DFT-PBE predicts that ZnHgTe$_2$ [No. 160] (+1% biaxial strain in the (0001) plane) has a calculated band gap of 0.00 eV.